Calculated properties

Crystal  Symmetry  Functional  Remark  Result
monoclinic Cd₄SeSTe₂  No. 6  PBEsol  -  mean separation ⟨d⟩ between selenium and its 4 closest neighbors 2.674 Å; mean separation ⟨d⟩ between sulfur and its 4 closest neighbors 2.583 Å
monoclinic Cd₄MgS₃TeSe  No. 6  HSE06  -  mean separation ⟨d⟩ between selenium and its 4 closest neighbors 2.607 Å; mean separation ⟨d⟩ between tellurium and its 4 closest neighbors 2.757 Å
orthorhombic Mn₂SeSO₈  No. 38  r²SCAN  -  mean separation ⟨d⟩ between selenium and its 4 closest neighbors 1.655 Å
monoclinic Mg₆Hg₃Se₄S₂Te₃  No. 8  HSE06  -  mean separation ⟨d⟩ between selenium and its 4 closest neighbors 2.627 Å; mean separation ⟨d⟩ between sulfur and its 4 closest neighbors 2.516 Å
monoclinic Zn₃Cd₃S₂Se₄  No. 6  r²SCAN  -  mean separation ⟨d⟩ between selenium and its 4 closest neighbors 2.560 Å
monoclinic Sc₅SiSe₅  No. 12  r²SCAN  -  mean separation ⟨d⟩ between selenium and its 4 closest neighbors 2.727 Å
triclinic Zn₄Mg₄Te₃Se₅  No. 1  HSE06  -  mean separation ⟨d⟩ between selenium and its 4 closest neighbors 2.539 Å
monoclinic Sn₂Hg₂Cu₄SeSTe₆  No. 8  r²SCAN  -  mean separation ⟨d⟩ between selenium and its 4 closest neighbors 2.547 Å; mean separation ⟨d⟩ between sulfur and its 4 closest neighbors 2.442 Å
orthorhombic Ni₂KTeSe  No. 63  r²SCAN  -  mean separation ⟨d⟩ between selenium and its 4 closest neighbors 2.361 Å
monoclinic CdCu₂GeSeS₃  No. 8  r²SCAN  -  mean separation ⟨d⟩ between selenium and its 4 closest neighbors 2.475 Å; mean separation ⟨d⟩ between sulfur and its 4 closest neighbors 2.351 Å
orthorhombic Mn₂Mg₂Te₃Se  No. 42  PBEsol  not the ground state  mean separation ⟨d⟩ between selenium and its 4 closest neighbors 2.555 Å
triclinic Ga₂CuAgTe₃Se  No. 1  HSE06  -  mean separation ⟨d⟩ between selenium and its 4 closest neighbors 2.513 Å
monoclinic SnMgLi₂Se₄  No. 7  r²SCAN  -  mean separation ⟨d⟩ between selenium and its 4 closest neighbors 2.561 Å
orthorhombic Mg₁₀SeSTe₈  No. 21  HSE06  -  mean separation ⟨d⟩ between selenium and its 4 closest neighbors 2.631 Å